Calculated properties

## α-cristobalite SiO2(101) with 4.9 single silanols per nm², reaction O-Mn(iPr-amd)* + NH3 → O-Mn(NH2)* + HiPr-amd (co-reactant's ligand exchange; following O-H* + Mn(iPr-amd)2 → O-Mn(iPr-amd)* + HiPr-amd; the grafted Mn is bonded to one O and one OH of the surface; iPr-amd = N,N'-diisopropylacetamidinato), 1.63 nm² cell
r2SCAN+rVV10 results
R(H-N) in the transition-state geometry, new bond: 1.19 angstrom
R(Mn-N) in the transition-state geometry, new bond: 2.05 angstrom
transition-state interatomic distance of the N–H bond broken in the reaction: 1.44 angstrom
TS bond length of the shorter of the two Mn–N bonds that are cleaved: 2.13 angstrom
TS bond length of the longer of the two Mn–N bonds that are cleaved: 2.86 angstrom
lower limit of the transition-state imaginary frequency: 604 1/cm

## SF<sub>6</sub> adsorbate on a clean wurtzite ZnO(10-10) slab, molecularly adsorbed at 0.75 per nm²
r2SCAN+rVV10 results
surface preparation energy (distortion to the adsorption geometry): 0.00 eV
deformation energy of the adsorbate: 0.01 eV
interaction energy of the deformed adsorbate and surface: -0.40 eV
dispersion component of the adsorption energy from the nonlocal correlation functional: -0.24 eV

## bare (001) surface of C54-TiSi<sub>2</sub>, N atom (bonded to 2 C and Hf; one of 2 alike) of intact adsorbed Hf(NEtMe)4, adsorbed at an areal density of 0.64/nm²
r2SCAN ΔSCF on r2SCAN+rVV10 geometries results
remark: not checked against measurements; the thin slab distorts; the surface is metastable, as it has a lower form
initial-state part of the N 1s shift (relative to N bonded to 2 C and Hf in gaseous Hf(NEtMe)4, after adding the adsorbate-free surface's work function): 0.87 eV

## Si0.5Ge0.5(100)-(2×1), with one H on each dimer atom, etch step (*Ge)(*Si)(*SiH)GeH + H2O2(g) → (*Ge)(*Si)GeH(OH) + *SiH(OH) (H2O2 breaking the Ge-Si dimer bond), at the Ge that starts bonded to H at 1.54, Si at 2.40, Si at 2.46 and Ge at 2.44 Å, whose 2.46 Å bond breaks, 1.22 nm² cell
r2SCAN+rVV10 results
remark: its k-points omit Γ, so the gap may be too wide; one random arrangement of the alloy
pre-reaction highest occupied energy level of the slab with respect to vacuum: -5.06 eV
vacuum-aligned LUMO level of the starting slab: -3.38 eV
highest occupied eigenvalue of the reacted slab, referenced to the vacuum level, with no gas-phase products present: -5.06 eV
lowest unoccupied orbital energy ε<sub>LUMO</sub> of the slab relative to E<sub>vac</sub> (post-step, any volatile product removed): -3.35 eV

## amorphous mixed oxide of indium, gallium and zinc in the atomic proportions 1:3:2, O vacancy holding one H (charge 0; as H on metal; the missing O was bonded to 1 In and 2 Ga; nearest metals Ga at 1.7 Å, In at 2.2 Å, Ga at 2.8 Å, Ga at 2.8 Å and Ga at 3.3 Å)
HSE06 results
remark: not checked against measurements; a learned potential made the glass
E<sub>q</sub> − ½(E_(q−1) + E_(q+1)) (> 0: charge state q never stable): 1.57 eV

## elementary step SiH<sub>3</sub>Cl* → SiH<sub>3</sub>* + Cl* on the Cl-precovered (9.5 per nm²) Si-terminated NiSi<sub>2</sub>(111) surface, periodic surface cell of 1.15 square nanometres
optB88-vdW//rev-vdW-DF2 results
remark: the same calculation in rev-vdW-DF2 missed its lab check on clean surfaces' barriers; the surface itself rearranges; the layer rearranges into a higher form than its reference, and a lower one may exist; it binds differently on the clean surface
coverage-induced shift of the transition-state energy from its clean-surface value, both relative to the gas phase: 2.39 eV

## Ag in Fm-3m, hydrogen interstitial at an edge dislocation with Burgers vector b = 1/2⟨110⟩, 1/2⟨110⟩(111) slip system, dislocation line along ⟨112⟩, one defect every 9.9 Å along the dislocation
r2SCAN on PBEsol geometries results
remark: this method missed its lab check
binding energy to the dislocation (positive = attractive): 0.10 eV

## monoclinic ZrO2 in P21/c, Ge on Zr's site next to N on O's site, charge 0, spin 1/2, on the O site with 3 Zr at a mean 2.09 Å, about C1 symmetry, nucleus: Ge with 5 O at 1.86 to 2.07 Å and 1 N at 1.93 Å, part of the defect, 1.93 Å from the atom with the most spin
r2SCAN on HSE06 geometries results
remark: this charge is never the stable one; the isotropic part lacks core polarization
isotropic hyperfine coupling A<sub>iso</sub> of the ⁷³Ge nucleus: 22.7 MHz
⁷³Ge anisotropic hf coupling A<sub>aniso</sub> (A∥ = A<sub>iso</sub> + 2A_aniso): 0.55 MHz

## A-La<sub>2</sub>O<sub>3</sub>, bismuth incorporated on the lanthanum sublattice
DD-RSH-CAM results
remark: this charge state isn't settled
nearest-neighbor Bi-O distance (charge state -2): 2.36 angstrom
displacement of Bi from the lattice site in charge state -2: 0.26 angstrom

## amorphous mixed oxide of indium, gallium and zinc in the atomic proportions 2:3:1, Ga atom (bonded to 5 O; 3.64 Å from the defect) at an O vacancy with one H 2.9 Å away (charge -1; as H on metal; the missing O was bonded to 1 In and 2 Ga; the metals nearest to the vacant site are Ga at 1.4 Å, Ga at 1.6 Å, In at 2.2 Å, Ga at 2.8 Å and Ga at 3.5 Å)
r²SCAN results
remark: not checked against measurements; a learned potential made the glass; metals trap two of the electrons, and in HSE06 such forms are almost never as stable as charge +1; without the cell's charged background, about 0.2 eV higher per unit of positive charge; with the core hole its sign may differ
Ga 1s binding energy shift without final-state effects, relative to the Ga average in the defect-free film: -0.51 eV
initial-state ΔBE(Ga 1s) vs. the same atom without the defect: 0.02 eV

## the gas-phase dissociative electron attachment e⁻ + WHEt5 → WHEt4 + C2H5⁻
ωB97M-V//ωB97X-D3(BJ) results
remark: not checked against measurements
0 K thermochemical limit for the reaction: 1.74 eV

## C2H2 adsorbed on Al/Co-terminated CoAl(110) precovered with 7.7 Al(CH3) per nm², 0.91 nm² cell
r2SCAN+rVV10//rev-vdW-DF2 results
remark: the same calculation in rev-vdW-DF2 missed its lab check on clean surfaces; the slab's lower magnetic state isn't used
adsorbate binding energy (negative = attractive): -1.89 eV
adsorption energy difference from the bare surface (positive if weaker): 1.59 eV